{"formula": "WSeTe", "case": "2D sheet, 2L, θ = 180°, Se atop Te", "xc": "LDA", "binding energy per unit area between the two layers [J/m2]": 0.093}